A Si(Hf)^{0} center in hafnium(IV) silicate (I-4m2) (under +1% of biaxial strain in the (001) plane (on the ordered crystal's own axes), 24-atom cell) was studied in DFT (PBE), where its mean radial shift ⟨Δr⟩ of the defect's first neighbours (negative if inward) equals -0.266 Å and its maximum host-atom displacement Δr_max equals 0.266 Å.
As1 B6 P5 (Cm) was studied in PET-MAD-S 1.6+D3(BJ) (machine-learned potential), where its Hill shear modulus equals 152.7 GPa, its aggregate Young's modulus Y (VRH) equals 351.6 GPa, its Poisson's ratio (Voigt–Reuss–Hill average) equals 0.151 and its estimated Vickers hardness (empirical correlation) equals 23.06 GPa.
A Se(N) center (site 7 of 8) in ordered Ge0.5Si2.5N4 (Pm) (1 in 16) was studied in DFT (PBEsol), where its energy of substitution equals 6.0 eV.
Within DFT-LDA, Pd1 Pt1 Te4 (P21/c) is found to have a calculated Eg of 0.0 eV.
Within DFT (PBEsol), Zr substituting for Hf (site 2 of 2) in HfTaN2 (Amm2) (8.33% Zr) is found to have a unit-cell parameter a of 5.480 Å, a length of lattice vector b of 9.087 Å, a c-axis lattice parameter of 5.251 Å, an average of the 6 shortest interatomic distances from the doping site of 2.249 Å and a relative change in volume per atom of 0.117 %.
Within GFN1-xTB (tight binding), C3 Ge2 Si5 (I-4m2) is found to have a near-Fermi-level density of states (DOS, window half-width ≈ 0.4 eV) of 0.094 states/eV per atom.
An atomically thin sheet of I1 Mo1 P1 (P63mc) (2 layers) was studied in DFT (r2SCAN), where its near-Fermi-level density of states (DOS, window half-width ≈ 0.2 eV) equals 0.484 states/eV per atom.
Within DFT (r2SCAN), Cd6 S3 Se2 Te1 (P31m) is found to have a CBM effective mass of 0.12 m_e.
Within HSEsol, As1 Bi2 Sb1 Se3 Te3 (Pm) is found to have a calculated Eg of 0.3 eV.
Within DFT (PBE), the B1 lead monosulfide(001) surface (18.0 Å film) is found to have a nearest-neighbor distance averaged over all atoms of 2.785 Å, a film thickness measured between the outermost atomic centers of 14.95 Å and a minimum atomic pair distance r_min of 2.757 Å.
Within DFT (PBE), Ag1 Cu2 Sn1 (Ama2) is found to have a unit-cell parameter a of 4.450 Å, a length of lattice vector b of 10.16 Å, a c-axis lattice parameter of 5.797 Å, a mass density of 8.961 g/cm3, a nearest-neighbor distance averaged over all atoms of 2.700 Å and a minimum atomic pair distance r_min of 2.656 Å.
In experiments on AuSn (P63/mmc), a = 4.32 Å (NiAs type). δ-AuSn (P63/mmc) was studied in DFT (PBE), where its unit-cell parameter a equals 4.410 Å and its c-axis lattice parameter equals 5.644 Å.
Within WC, the (110) surface of YAlSi (Cmcm) (11.1 Å film) (remark: doubtful: it includes the strain energy of another functional's geometry) is found to have a specific surface energy of 1.6 J/m².
Within HSE06@PBE, Hf1 Pt1 Si1 (F-43m) is found to have a calculated smallest direct gap of 2.693 eV.
Within DFT (PBEsol), a V(Ga)^{0} center (4-fold site) in Al2 Ga2 Ge1 O8 (Cm) (26-atom cell) is found to have a total spin moment per cell of 3 μB and a max. atomic spin moment ms of 0.579 μB.
Within DFT (PBEsol), the wolframite-type zinc tungsten oxide(001) surface (10.0 Å film) is found to have a valence band maximum below the vacuum level of 7.8 eV.